Computed values

Q: What does DD-r²SCAN give for interstitial O in beta-Ga2O3 (C2/m) (net spin 1 μB at charge -1 and 0 μB at charge -2, in a metastable form at charge -2) (remark: one charge is never the lowest (negative U); the host also self-traps holes; such values missed their lab check)?
A: The vertical emission energy for radiative hole capture at charge state -2 is 1.63 eV.